DFT results

Crystal & Case & Functional & Remark & Result \\
\hline
reduced-density amorphous InGaZnO4 (ρ = 5.24 g cm⁻³) & O atom (bonded to 1 In, 1 Ga and 1 Zn; 2.47 Å from the defect) at interstitial H (charge +1; as a hydroxyl; nearest metals Ga at 2.3 Å, Zn at 2.6 Å, In at 2.6 Å, Zn at 3.1 Å and Zn at 3.4 Å) & HSE06 on r2SCAN geometries & such values missed their lab check; a learned potential made the glass & quadrupole coupling C_Q of ¹⁷O 4.87 MHz \\
amorphous 10:1:1 indium-gallium-zinc oxide & O atom (bonded to 4 In at 2.10 to 2.58 Å), pristine structure from quench run 2 & HSE06 on r2SCAN geometries & such values missed their lab check; a learned potential made the glass & quadrupole coupling C_Q of ¹⁷O -3.20 MHz \\
amorphous 2:1:1 indium-gallium-zinc oxide & O atom (bonded to 2 In and 2 Ga at 1.99 to 2.21 Å), pristine structure from quench run 4 & HSE06 on r2SCAN geometries & such values missed their lab check; a learned potential made the glass & quadrupole coupling C_Q of ¹⁷O -1.45 MHz \\
amorphous 1:4:1 indium-gallium-zinc oxide & O atom (bonded to 3 Ga; 1.55 Å from the defect) at interstitial H (charge +1; as a hydroxyl; nearest metals In at 2.4 Å, Ga at 2.5 Å, Ga at 2.6 Å, Ga at 2.8 Å and Ga at 3.0 Å) & r2SCAN & such values missed their lab check; a learned potential made the glass & quadrupole coupling C_Q of ¹⁷O -3.54 MHz; field-gradient asymmetry η 0.60 \\
amorphous ternary oxide containing indium and gallium in a mole ratio of 2 to 1 & O atom (bonded to 2 In and 2 Ga at 2.00 to 2.19 Å), pristine structure from quench run 2 & HSE06 on r2SCAN geometries & such values missed their lab check; a learned potential made the glass & quadrupole coupling C_Q of ¹⁷O -2.60 MHz \\
amorphous 4:2:3 indium-gallium-zinc oxide & O atom (neighbours Zn at 1.98 Å (which has 4 O), Zn at 2.03 Å (4 O), In at 2.15 Å (5 O), In at 2.28 Å (4 O); 2.82 Å from the defect) at an O vacancy (charge 0; the missing O was bonded to 2 In and 2 Zn; nearest metals In at 2.1 Å, Zn at 2.1 Å, Zn at 2.6 Å, In at 3.2 Å and In at 3.5 Å) & HSE06 on r2SCAN geometries & such values missed their lab check; a learned potential made the glass; it may ionize in a larger cell; includes a lasting rearrangement of the glass & quadrupole coupling C_Q of ¹⁷O 3.30 MHz; field-gradient asymmetry η 0.66 \\
amorphous ternary oxide containing indium and gallium in a mole ratio of 1 to 1 & O atom (bonded to 3 In and 1 Ga; 3.05 Å from the defect) at an O vacancy holding one H (charge +1; as H on metal; the missing O was bonded to 4 In; nearest metals In at 2.2 Å, In at 2.3 Å, In at 2.4 Å, In at 2.5 Å and In at 3.7 Å) & HSE06 on r2SCAN geometries & such values missed their lab check; a learned potential made the glass & quadrupole coupling C_Q of ¹⁷O 2.09 MHz \\
amorphous ternary oxide containing gallium and zinc in a mole ratio of 1 to 1 & O atom (of a hydroxyl; neighbours Ga at 1.83 Å (which has 4 O), Zn at 2.03 Å (4 O); H at 0.997 Å; 1.0 Å from the defect) at interstitial H (charge -1; as a hydroxyl; nearest metals Zn at 2.3 Å, Ga at 2.3 Å, Ga at 2.5 Å, Ga at 3.2 Å and Zn at 3.3 Å) & LAK on r2SCAN geometries & such values missed their lab check; a learned potential made the glass; it may ionize in a larger cell; metals trap two of the electrons, and in HSE06 such forms are almost never as stable as charge +1; includes a lasting rearrangement of the glass & quadrupole coupling C_Q of ¹⁷O 6.60 MHz; field-gradient asymmetry η 0.48 \\
amorphous In-Ga-Zn oxide (In:Ga:Zn = 3:1:2) & O atom (bonded to 2 In and 2 Zn; 3.44 Å from the defect) at interstitial H (charge -1; as H on metal; nearest metals In at 1.8 Å, Ga at 2.2 Å, Zn at 2.3 Å, In at 3.1 Å and In at 3.3 Å) & HSE06 on r2SCAN geometries & such values missed their lab check; a learned potential made the glass; usually not the lowest form at this charge; the sign means little, as η is near 1 & quadrupole coupling C_Q of ¹⁷O 2.49 MHz \\
amorphous In-Ga-Zn oxide (In:Ga:Zn = 1:1:2) & O atom (bonded to 1 In, 1 Ga and 2 Zn; 3.36 Å from the defect) at interstitial H (charge +1; as a hydroxyl; nearest metals Zn at 2.2 Å, Zn at 2.4 Å, Zn at 2.5 Å, Ga at 2.5 Å and In at 2.7 Å) & HSE06 on r2SCAN geometries & such values missed their lab check; a learned potential made the glass & quadrupole coupling C_Q of ¹⁷O -2.87 MHz \\
amorphous In-Ga-Zn oxide (In:Ga:Zn = 1:3:6) & O atom (bonded to 1 Ga and 3 Zn; 2.84 Å from the defect) at interstitial H (charge -1; as H on metal; nearest metals Ga at 1.6 Å, Ga at 2.3 Å, Zn at 2.6 Å, Zn at 3.1 Å and Zn at 3.3 Å) & HSE06 on r2SCAN geometries & such values missed their lab check; a learned potential made the glass; usually not the lowest form at this charge & quadrupole coupling C_Q of ¹⁷O 3.16 MHz \\
amorphous In-Ga oxide (In:Ga = 3:1) & O atom (bonded to 4 In; 2.37 Å from the defect) at an O vacancy holding two H (charge +2; as one H on metal and a hydroxyl; the missing O was bonded to 2 In and 2 Ga; nearest metals Ga at 2.0 Å, In at 2.2 Å, Ga at 2.2 Å, In at 2.7 Å and Ga at 3.4 Å) & LAK on r2SCAN geometries & such values missed their lab check; a learned potential made the glass & quadrupole coupling C_Q of ¹⁷O 1.71 MHz \\
amorphous 1:1:4 indium-gallium-zinc oxide & O atom (bonded to 1 In and 3 Zn; 3.64 Å from the defect) at interstitial H (charge +1; as a hydroxyl; nearest metals Zn at 2.3 Å, Ga at 2.4 Å, Ga at 2.7 Å, Zn at 2.8 Å and Zn at 3.2 Å) & r2SCAN & such values missed their lab check; a learned potential made the glass; includes a lasting rearrangement of the glass & quadrupole coupling C_Q of ¹⁷O 2.20 MHz; field-gradient asymmetry η 0.23 \\
amorphous 3:1:1 indium-gallium-zinc oxide & O atom (bonded to 4 In; 2.90 Å from the defect) at interstitial H (charge +1; as a hydroxyl; nearest metals In at 2.5 Å, Ga at 2.6 Å, In at 2.7 Å, In at 2.7 Å and In at 2.8 Å) & HSE06 on r2SCAN geometries & such values missed their lab check; a learned potential made the glass & quadrupole coupling C_Q of ¹⁷O -3.25 MHz \\
amorphous ternary oxide containing indium and zinc in a mole ratio of 1 to 3 & O atom (bonded to 4 Zn; 2.89 Å from the defect) at interstitial H (charge -1; as a hydroxyl; nearest metals Zn at 2.3 Å, Zn at 2.5 Å, Zn at 2.6 Å, In at 2.7 Å and Zn at 3.0 Å) & r2SCAN & such values missed their lab check; a learned potential made the glass; it may ionize in a larger cell; metals trap two of the electrons, and in HSE06 such forms are almost never as stable as charge +1 & quadrupole coupling C_Q of ¹⁷O 2.53 MHz; field-gradient asymmetry η 0.53 \\
amorphous 4:1:1 indium-gallium-zinc oxide & O atom (bonded to 3 In; 3.77 Å from the defect) at an O vacancy holding two H (charge +2; as one H on metal and a hydroxyl; the missing O was bonded to 4 In; nearest metals In at 2.1 Å, In at 2.2 Å, In at 2.3 Å, In at 2.7 Å and In at 3.6 Å) & LAK on r2SCAN geometries & such values missed their lab check; a learned potential made the glass; includes a lasting rearrangement of the glass & quadrupole coupling C_Q of ¹⁷O 4.73 MHz \\